Compound & Space group & Theory & Remark & Result \\
\hline
InAlN2 & R-3m, #166 & PBEsol & - & lattice constant a 3.075 Å; lattice constant c 15.27 Å; density 6.767 g/cm³; mean distance to the nearest neighbour 2.139 Å \\
LaBiAl2O6 & P4/nbm & LAK & doubtful: it includes the strain energy of another functional's geometry & energy relative to the I-42m order 3.762 meV/atom \\